Simulation summary

compound & space group & system & theory & calculated lowest direct bandgap [eV] \\
\hline
Sn$_3$ZnO$_4$ & No. 38 & 2D sheet, 1-layer slab & HSE06+D3 & 3.464 \\